Computed values

According to r²SCAN+rVV10 on rescaled r²SCAN geometries, the V_N–O complex in Ta4N5 in I4/m (lowest in energy of the symmetry-distinct N sites) (remark: not checked against measurements) has a log10 of the vacancy-to-host-atom ratio at which half of the oxygen is trapped at 100 °C of -66.2, a log10 of the vacancy-to-host-atom ratio at which half of the oxygen is trapped at 400 °C of -36.8 and a log10 of the vacancy-to-host-atom ratio at which half of the oxygen is trapped at 800 °C of -23.2. According to DFT (r2SCAN), the V_Ru–O complex in RuTi in Pm-3m (remark: not checked against measurements) has a log10 of the vacancy-to-host-atom ratio at which half of the oxygen is trapped at 100 °C of -34.7, a log10 of the vacancy-to-host-atom ratio at which half of the oxygen is trapped at 400 °C of -19.4 and a log10 of the vacancy-to-host-atom ratio at which half of the oxygen is trapped at 800 °C of -12.3.